We ran PBEsol (partly with r2SCAN force constants) + T-matrix and Boltzmann transport on Fe on C's site in 3C-SiC in F-43m (charge +3, 3 unpaired electrons, Fe relaxed off the site, like an interstitial beside a vacancy, no free-carrier scattering, 1e20 defects/cm³) (remark: the same calculation in r2SCAN missed its lab check on dopants that give free carriers; the defect's scattering is probably a little low; leaves out scattering by the defect's spin or reorientation; may not be converged in the phonon mesh; from a small supercell, whose images affect the defect strongly) and found that its κL reduction at 300 K is 67 % and its defect contribution to the thermal resistivity at 300 K is 4.2 m K/kW. When planar-constrained hexagonal h-ZnO doped with Sn on 2.08% of cation sites and charge-balanced by 2.08% cation vacancies (fully relaxed, single Zn₄₆SnO₄₈ SQS) is calculated with r2SCAN+rVV10, the mean Bader net atomic charge on zinc is 1.31 e, the mean Bader net atomic charge on tin is 2.47 e and the mean Bader net atomic charge on oxygen is -1.31 e. When a Ca-for-Ga substitution adjacent to a Ti-for-Ga substitution in beta-Ga₂O₃ in C2/m (most stable geometry for each charge state) is calculated with HSE (remark: not checked against measurements), the (+/0) level relative to the valence band maximum is 0.49 eV, the shift per unit pressure of the (+1/0) defect level measured from the valence band edge, ET − EV is -5 meV/GPa and the shift per unit pressure of the (+1/0) trap depth measured from the conduction band edge, EC − ET is 52 meV/GPa. We ran HSE on a Hg-for-Ti substitution in tetragonal TiSrO₃ in I4/mcm (charge -1, spin 1/2, about C1 symmetry, nucleus: O with 1 Ti at 1.76 Å, 1 Hg at 2.26 Å and 3 Sr at 2.48 to 2.88 Å, 2.26 Å from the atom with the most spin) (remark: this charge is never the stable one; some of the distortion may be the host's own) and found that its ¹⁷O A-tensor eigenvalue of smallest magnitude is 8.98 MHz, its oxygen-17 hyperfine interaction tensor eigenvalue with the middle absolute value is 9.14 MHz, its ¹⁷O A-tensor eigenvalue of largest magnitude is 10.4 MHz and its core-polarization contribution to the ¹⁷O isotropic hyperfine coupling constant is -0.56 MHz. When an extra Ni atom in amorphous Zn2SiO4 (charge +3, Fermi level at mid-gap, mean over cells' lowest sites) is calculated with r²SCAN (remark: not checked against measurements; a learned potential made the glass), the formation energy in the Ni-rich limit (bulk Ni reference) is 1.35 eV and the solution energy referenced to the isolated Ni atom is -3.24 eV. When a B-for-Al substitution adjacent to a Li-for-Al substitution in wurtzite AlN in P6₃mc (charge -1, spin 1/2, about C1 symmetry, nucleus: Al with 4 N at 1.87 to 1.95 Å, 1.95 Å from the atom with the most spin) is calculated with DD-PBE0 on HSE06 geometries (remark: the isotropic part lacks core polarization), the isotropic hyperfine parameter a for ²⁷Al is -26.0 MHz and the b(²⁷Al) = (A∥ − A_iso)/2 is 0.82 MHz. We ran r2SCAN+rVV10 on the band of the O-H stretch of OH bonded to Hf and Si (one mode per cell) at the reacting site before the step Hf-O-H* + InMe3 → Hf-O-InMe2* + CH4 (earlier: HfCl4 binds at O-H and loses Cl as HCl, then H2O replaces the grafted group's Cl with OH, releasing HCl (three times)) on SiO₂(101) (α-cristobalite, 4.9 single silanols/nm²) (1.6 nm² supercell) and found that its mean bond length ⟨r⟩ of the stretching bonds is 0.969 Å and its bond-projected interatomic force constant in Cartesian coordinates is 46.2 eV/Å². When an Al-for-Sc substitution adjacent to a F-for-O substitution in cubic Sc₂O₃ (charge -1, C1 symmetry, atom: the defect's F, with 1 Al, 3 Sc and 3 O as neighbours) is calculated with r²SCAN, the largest eigenvalue of the on-site force-constant matrix (all other atoms held fixed) is 11.9 eV/Å², the on-site force constant along the intermediate principal axis (all other atoms fixed) is 5.97 eV/Å² and the self-force constant along the softest principal axis with the rest of the lattice frozen is 4.82 eV/Å². When interstitial In in amorphous La₂O₃ (lowest-energy site per supercell, averaged over supercells) is calculated with r2SCAN+rVV10 on r2SCAN geometries (remark: not checked against measurements; a learned potential made the glass), the (3+/+) level relative to the valence band maximum is 1.56 eV. We ran r2SCAN on HSE06 geometries on Li on Ga's site next to P on N's site in wurtzite GaN in P63mc (charge -1, spin 1/2, about C3v symmetry, nucleus: Ga with 4 N at 1.90 to 1.97 Å and 1 Li at 2.69 Å, 4.7 Å from the atom with the most spin, mean of 3 alike) (remark: the isotropic part lacks core polarization; in a test radical the isotropic part was over 25% off the all-electron value) and found that its gallium-69 contact hyperfine constant is -2.49 MHz and its b(⁶⁹Ga) (axial hf term, A∥ = a + 2b) is 3.59 MHz. When the transition state for acid hydrolysis of the In-N bond of InCl₂(H₂O)-NHIn(OH)₂(H₂O) (an InN cluster model) by H₃O⁺ in water (3 further explicit waters, etchant at 1 mol/L, hydrolysis; at this point: In-N breaks and H transfer) is calculated with B3LYP-D4/C-PCM, the length of the In–N bond to the leaving group is 2.880 Å and the magnitude of the unstable-mode frequency is 179 cm^-1. When a SiCl₃F surface species on C54-TiSi₂(131) with Si and Ti in the outermost layer (axis lengths a < b < c) is calculated with optB88-vdW//rev-vdW-DF2 (remark: the same calculation in rev-vdW-DF2 missed its lab check on binding energies), the harmonic Gibbs free energy of adsorption at 10 Pa and 200 °C is 0.39 eV, the harmonic Gibbs free energy of adsorption at 10 Pa and 300 °C is 0.64 eV and the harmonic Gibbs free energy of adsorption at 10 Pa and 400 °C is 0.88 eV. When a neutral S atom on As's site in clean GaAs(111)B-2×2 (1.66 nm² cell) is calculated with r2SCAN+rVV10 (remark: this method missed its lab check), the E_seg from atomic layer 5 to a 3-fold surface-layer site (negative if favourable) is -0.53 eV. We ran PBEsol on r2SCAN+rVV10 geometries on the 16-formula-unit anatase TiO₂ cell containing 1 B_Ti and 1 F_O (most favorable arrangement found, P1 symmetry, no external stress, a ≤ b in the ideal anatase frame) (remark: not checked against measurements) and found that its average BEC of O along a is -3.11 e, its average Z*bb(O) is -2.93 e, its mean oxygen Born dynamical charge along c is -2.80 e, its average BEC of F along a is -0.86 e, its average Z*bb(F) is -3.97 e and its mean fluorine Born dynamical charge along c is -0.75 e. When a B-for-Si substitution adjacent to a P-for-Si substitution in Si₂N₂O in Cmc2₁ (charge -1, spin 1/2, about C1 symmetry, nucleus: Si with 1 O at 1.63 Å and 3 N at 1.71 to 1.73 Å, 4.65 Å from the atom with the most spin) is calculated with HSE (remark: this charge is never the stable one; the isotropic part lacks core polarization), the ²⁹Si principal hyperfine coupling constant (smallest in magnitude) is -12.4 MHz, the ²⁹Si hyperfine parameter A2 (principal values ordered by magnitude) is -12.6 MHz and the ²⁹Si A-tensor eigenvalue of greatest magnitude is -16.5 MHz. When the gas-phase ligand exchange HfF4 + BBr3 → HfBrF3 + BBr2F is calculated with ωB97X-D3(BJ), the interatomic distance R(Hf-Br) of the newly created bond in the first product is 2.48 Å, the Mayer's bond order for the new hafnium-bromine bond in the first-listed product is 1.06, the Hirshfeld atomic charge of hafnium in product 1 is 0.93 e, the newly formed B–F bond distance in product 2 is 1.31 Å, the B-F Mayer BO (bond formed, product 2) is 1.29 and the B Hirshfeld charge (product 2) is 0.20 e. We ran PBEsol on HSE06 geometries on a Ga-for-Hf substitution adjacent to an O vacancy defect in ordered Hf₀.₅Zr₀.₅O₂ in Pc (polar orthorhombic phase, Hf and Zr in alternate (001) planes, charge 0, spin 1/2, on the O site with 2 Hf and 1 Zr at a mean 2.11 Å, about C1 symmetry, nucleus: O with 1 Hf at 2.03 Å, 1 Ga at 2.05 Å and 1 Zr at 2.15 Å, 2.05 Å from the atom with the most spin) (remark: this charge is never the stable one) and found that its isotropic hyperfine parameter a for ¹⁷O is -67.7 MHz, its anisotropic part b of the ¹⁷O hyperfine interaction (A∥ = a_iso + 2b) is -11.9 MHz, its quadrupolar coupling constant χ of oxygen-17 is -2.55 MHz and its Voronoi atomic spin population ρ is 0.093 electrons. When the dissociation of Rh(acac)3* into Rh(acac)2* and acac* on Rh(211) with 11.2 preadsorbed B atoms per nm² (1.78 nm² cell, acac: acetylacetonate) is calculated with rev-vdW-DF2 (remark: this method missed its lab check on clean surfaces' barriers; DFT didn't follow the whole path; the clean surface's value is doubtful), the transition-state destabilisation relative to the clean surface, both energies referenced to the gas (positive = less stable) is 0.49 eV. We ran r²SCAN on interstitial Rh in amorphous GeO₂ (q = 0, mean over supercells) (remark: not checked against measurements; a learned potential made the glass) and found that its migration barrier over 10 Å from the lowest-energy site is 1.64 eV. We ran DFT-LDA on an NbOI₂-type monolayer of TaOClI (Cl above, I below) (polar initial guess, then relaxed) (remark: not checked against measurements; it has no polar well) and found that its lattice parameter along the metal-oxygen chain axis is 3.830 Å, its lattice parameter along the halide-bridged direction is 7.005 Å, its thickness between the outermost atomic planes is 4.20 Å, its dimerization, long minus short halogen-bridged metal–metal distance is 1.058 Å and its electrostatic potential offset of the upper vacuum from the lower vacuum is -0.971 V. When CH₂ on the nitrogen site in freestanding monolayer h-BN is calculated with r2SCAN+rVV10, the stable charge state at midgap Fermi level is -1 e. When P on In's site next to P on In's site in zinc-blende InP in F-43m (charge +2, Cs symmetry, local vibrational mode: the 2nd highest of 12 found about its light atoms, shared by the defect's P and P) is calculated with r²SCAN (remark: the defect has a further local mode, which wasn't calculated; further local modes may be missing; may depend on the cell's size and k-points), the kinetic-energy share of the mode on the defect's P lying closer to its nearest P neighbour is 0.40, the proportion of the vibrational mode's kinetic energy localised on the phosphorus neighbour with the greater share among the 2 at 2.25 Å from the defect's phosphorus is 0.17, the share of the mode's kinetic energy on the defect's P with the longer distance to its nearest P is 0.14, the kinetic energy distribution (KED) fraction of the mode for P at 2.25 Å from the defect P (lower-share atom of 2) is 0.09, the proportion of the vibrational mode's kinetic energy localised on the phosphorus neighbour with the greater share among the 2 at 2.28 Å from the defect's phosphorus is 0.03 and the kinetic energy distribution (KED) fraction of the mode for P at 2.28 Å from the defect P (lower-share atom of 2) is 0.03. We ran rev-vdW-DF2 on SiH2I adsorbed on Si-terminated PtSi(011) (axes b < a < c) precovered with 17.7 Pt per nm² (1.58 nm² cell) (remark: the surface itself rearranges; an adsorbed state may be short-lived) and found that its shortest Si–Pt bond length between adsorbate and surface is 2.26 Å, its shortest H–Pt bond length between adsorbate and surface is 1.66 Å, its shortest I–Pt bond length between adsorbate and surface is 2.72 Å, its longest Si-H bond length in the adsorbate is 1.87 Å and its d(Si–I) in the adsorbate is 2.60 Å. When an unsupported 8-cation-layer ZrO₂ (011) slab cleaved from the centrosymmetric orthorhombic Pbcn phase (2 adsorbed H₂O per face per 38 Å² surface unit cell, indices based on a 5.0 × 5.6 × 5.2 Å unit cell) is calculated with LDA on r2SCAN+rVV10 geometries (remark: the same calculation in r2SCAN+rVV10 missed its lab check; the Pbcn crystal isn't quite a minimum; the bare film is only metastable; it may have no barrier to the lower form; only metastable), the adsorption energy per H₂O relative to the bare film (negative if favorable) is -1.727 eV. We ran PBE0-D3(BJ)//ωB97X-D3(BJ) on the exchange reaction TaCl₅(g) + GeH₄(g) → TaHCl₄(g) + GeH₃Cl(g) (remark: not checked against measurements) and found that its singlet TS enthalpy relative to isolated reactants (T = 298 K) is 82.4 kJ mol⁻¹. When SiH₂* → SiH* + H* on Pt(111) is calculated with harmonic transition-state theory on RPBE//rev-vdW-DF2 (remark: the saddle is mainly another motion than the bond's breaking), the log10(kf/s⁻¹) at 200 °C is 12.3, the log10(kf/s⁻¹) at 300 °C is 12.3, the log10(kf/s⁻¹) at 400 °C is 12.4 and the base-10 logarithm of the per-site reverse rate constant in s⁻¹ at 300 °C and unit coverages is 5.9. We ran r2SCAN-D4/SMD//B3LYP-D4 on the HF-assisted H₂O₂ oxidation of the Si-Si bond of the Si model cluster SiF₃-SiH₃ in aqueous solution (3 extra explicit H2O, preassociated etchant at 1 mol/L, multistep oxidation) (remark: this method missed its lab check) and found that its free energy of the pre-reaction complex with respect to the isolated reactants at 25 °C is 28.1 kJ mol⁻¹, its ΔG‡(TS1) relative to separated reactants (Si–O formation + 2 H transfers, 25 °C) is 23.7 kJ mol⁻¹, its ΔG(INT) vs. separated reactants (adduct, 25 °C) is 17.3 kJ mol⁻¹, its Gibbs energy of the second transition state relative to the separated reactants (2 Si-O bonds form, Si-Si breaks, O-O breaks and H transfer, 25 °C) is 15.3 kJ/mol and its product-complex free energy at 25 °C, referenced to the free reactants is -548.0 kJ mol⁻¹. We ran r2SCAN with HSE06 band edges on a Nb-for-Zn substitution in zinc-blende ZnS in F-43m and found that its zero-phonon transition energy for electron capture by the q = +2 defect is 2.55 eV, its lattice relaxation energy for electron capture by the +2 charge state is 0.33 eV, its mean energy of the phonons coupled to electron capture by a center of charge +2 is 32 meV, its lower bound on the HR factor for electron capture at charge +2 is 10.3, its classical barrier for electron capture by multiphonon emission at a center of charge +2 is 3.74 eV and its full width at half maximum of the emission band at 300 K for electron capture at charge +2 is 0.33 eV. When La impurity in tantalum nitride TaN in P-6m2 (Δμi ≤ 0 and vacancy E_f ≥ 0 as the only bounds on the rich limits, no limits from other compounds) is calculated with r²SCAN (remark: this method missed its lab check; a structure wasn't relaxed in its final electronic state; may not be converged with the cell's size; this route is in doubt), the Q (V_Ta mechanism, equilibrium, Ta-rich, from the most stable site) is 6.06 eV and the equilibrium activation energy for diffusion by the Ta vacancy mechanism, relative to its most stable site (N-rich limit) is 3.41 eV. When the product complex of the gas-phase protolysis Ir(MeCp)(cod) + N2H4 → Ir(NH2NH)(cod) + MeCpH (singlet; MeCpH: 1-methylcyclopentadiene, cod: 1,5-cyclooctadiene) is calculated with PBE0-D3(BJ)//ωB97X-D3(BJ) (remark: not checked against measurements), the relative enthalpy ΔH at 298 K (isolated reactants taken as zero) is 67.8 kJ mol⁻¹. We ran rev-vdW-DF2 on acac loss from adsorbed Ir(acac)(CO)₂, giving Ir(CO)₂* and acac*, over Ir(111) at a precoverage of 5.0 C₂H₅ per nm² (1.61 nm² cell, acac: acetylacetonate) (remark: DFT didn't follow the whole path) and found that its Ir-O bond length in the transition state (breaking bond) is 2.67 Å, its rigid-slab imaginary frequency at the first-order saddle point, given as a positive number is 44 cm^-1, its net QTAIM charge on the adsorbate in the transition state is -0.54 e and its ZPVE correction to the forward barrier height is -0.02 eV. We ran r2SCAN with semicore states on an In atom (bonded to 5 O at 2.09 to 2.24 Å) in amorphous In-Ga-Zn oxide (In:Ga:Zn = 2:1:3) (defect-free, quenched sample 7) (remark: such values missed their lab check, which had only other elements; a learned potential made the glass) and found that its ¹¹⁵In C_Q is 316 MHz.